According to r²SCAN+rVV10//rev-vdW-DF2, the reaction Mo(C2H5)F4* → MoF4* + C2H5* on Mo(110) (remark: the same calculation in rev-vdW-DF2 missed its lab check; DFT didn't follow the whole path) has an intrinsic activation energy of the surface step, from the adsorbed reactant of 0.24 eV.

According to rev-vdW-DF2, NH_ads → H_ads + N_ads on the (0001) surface of ruthenium (remark: this method missed its lab check) has an intrinsic activation energy of the surface step, from the adsorbed reactant of 1.07 eV.